- Hf7V9Si8 in P4mm, (110) surface: r2SCAN surface formation energy 2.54 J/m2
- Pt7Te2 in R32, (10-14) surface plane: r²SCAN+D4 surface formation energy 0.73 J/m2
- Sc2Zr7N10 in C2/m, (151) surface plane: r2SCAN surface formation energy 1.42 J/m2
- Cs3ZnBr5 in I4/mcm, (100) surface plane: r2SCAN surface formation energy 0.13 J/m2
- GaAsO3 in R-3, (0001) surface: r²SCAN+rVV10 surface formation energy 0.13 J/m2
- MgMo5Zn4Ga10 in I4/m, (130) surface: r2SCAN surface formation energy 1.81 J/m2
- RhNbO4 in Cmmm, (010) surface: r2SCAN surface formation energy 0.90 J/m2
- MnScTiO4 in Imma, (110) surface plane: r2SCAN surface formation energy 1.17 J/m2
- LiNi5Sn3 in Cmcm, (111) surface plane, spin-restricted: r2SCAN (remark: perhaps lowered by a distortion) surface formation energy 1.01 J/m2
- ScGa3N4 in Pmn21, (230) surface plane: r2SCAN surface formation energy 1.74 J/m2
- RbBa2VO5 in I4/mcm, (101) surface: r2SCAN surface formation energy 0.58 J/m2
- V3Cd4C2 in R-3m, (0001) surface plane: r2SCAN surface formation energy 0.34 J/m2
- Cu3ZnTi24Se48I in Pm, (001) surface plane: r²SCAN+rVV10 surface formation energy 0.10 J/m2
- YSc2PbN in P4/mmm, (001) surface plane: r2SCAN surface formation energy 0.85 J/m2
- KXe34Cl in P-6m2, (11-22) surface: r²SCAN+rVV10 (remark: perhaps lowered by a distortion) surface formation energy 0.08 J/m2
- Ni9SiTe2 in I4/mmm, (110) surface plane, spin-restricted: r2SCAN surface formation energy 1.05 J/m2
- Hf3NiPt2 in Cmcm, (101) surface, no spin: r2SCAN surface formation energy 1.80 J/m2
- Cs4Zr15C12O6 in P-3, (0001) surface: r²SCAN+rVV10 surface formation energy 0.08 J/m2
- Li6UHf2N6 in P-31m, (0001) surface: r2SCAN surface formation energy 0.38 J/m2
- tetragonal Pt3Al in P4/mbm, (101) surface plane: r2SCAN surface formation energy 1.84 J/m2
- Nb7C6 in C2/m, (13-5) surface: r2SCAN surface formation energy 1.84 J/m2
- Ca3YS4 in Pmmm, (010) surface plane: r2SCAN surface formation energy 0.58 J/m2
- MnNi5Ge3 in P63/mcm, (10-10) surface: r2SCAN surface formation energy 1.33 J/m2
- Y2RuAl in Fm-3m, (331) surface plane: r2SCAN surface formation energy 1.21 J/m2
- pyrochlore Lu2Ge2O7, (331) surface plane: r2SCAN (remark: may be polar) surface formation energy 1.67 J/m2
- SnSiSe4 in I-4, (110) surface: r²SCAN+rVV10 surface formation energy 0.48 J/m2
- GeSiSe4 in P21, (100) surface plane: r²SCAN+D4 surface formation energy 0.11 J/m2
- Sc2O in P-3m1, (10-11) surface: r²SCAN+rVV10 surface formation energy 1.57 J/m2
- Ni16Ge14BAs in Pm, (10-1) surface plane, spin-restricted: r2SCAN surface formation energy 1.38 J/m2
- Mg3Nb6O11 in P-3m1, (01-12) surface plane: r2SCAN surface formation energy 1.76 J/m2
- Pd2Te3 in R-3m, (0001) surface: r²SCAN+rVV10 surface formation energy 0.35 J/m2
- Al2GeSe in Pna21, (100) surface plane: r2SCAN surface formation energy 0.67 J/m2